First-principles data

Crystal; Space group; Theory; Remark; Mixing enthalpy with respect to Pnnm Pd₂B and Pnnm Ni₂B [meV atom⁻¹]
Ni₅Pd₃B₄; Cm; DFT (PBEsol); doubtful: the cell and its end members may not have kept one structure; 72.66